{"compound": "HgMg3S3Te", "space_group": "Cm, #8", "method": "PBEsol", "density ρ [g/cm³]": 4.062, "average nearest-neighbor distance [Å]": 2.512, "unit-cell edge length a [Å]": 15.28, "lattice parameter b [Å]": 4.210, "unit-cell parameter c [Å]": 7.140, "angle β between the conventional lattice vectors a and c [°]": 117.7}
{"compound": "In4Se3S", "space_group": "P3m1, #156", "method": "r²SCAN+D3(BJ)", "remark": "doubtful", "density ρ [g/cm³]": 5.249}
{"compound": "AuPSn2O6", "space_group": "Pmm2, #25", "method": "PBE", "density ρ [g/cm³]": 6.646, "average nearest-neighbor distance [Å]": 1.912, "mean distance d_avg of the 4 nearest atoms from the P site [Å]": 1.882}
{"compound": "Ta3SbS10", "space_group": "Pmm2, #25", "method": "PBEsol", "density ρ [g/cm³]": 4.570, "average nearest-neighbor distance [Å]": 2.391, "unit-cell edge length a [Å]": 4.678, "lattice parameter b [Å]": 4.877, "unit-cell parameter c [Å]": 15.69, "avg. 1NN shell distance (S site) [Å]": 2.458}